Computed values

| crystal | symmetry | case | theory | ΔHf [eV per atom] |
|---|---|---|---|---|
| C1 N1 Nb4 O2 | R-3m | superlattice with 2/2 periodicity | GGA-PBEsol | -1.3 |